DFT results

crystal  space group  case  theory  remark  result
InGaZnO4 (amorphous, low density, 4.75 g/cm³)  -  O atom (neighbours Zn at 1.86 Å (which has 3 O), Ga at 1.93 Å (4 O), Ga at 1.98 Å (5 O); 3.73 Å from the defect) at an O vacancy (charge +2; the missing O was bonded to 2 In and 1 Zn; nearest metals In at 2.5 Å, Zn at 2.6 Å, In at 2.7 Å, Ga at 3.3 Å and Ga at 3.6 Å)  r2SCAN ΔSCF  not checked against measurements; a learned potential made the glass; the structure isn't a minimum in HSE06; includes a lasting rearrangement of the glass; without the cell's charged background, about 0.2 eV higher per unit of positive charge  O 1s core-level binding energy shift relative to the O average in the defect-free film 0.70 eV
α-quartz SiO2  P3221  Ag on Si's site, charge -1, atom: O with 1 Si at 1.60 Å and 1 Ag at 1.97 Å, 2.0 Å from the defect  PBEsol ΔSCF on r2SCAN geometries  such values missed their lab check  ΔE_B(O 1s) relative to the perfect crystal -2.77 eV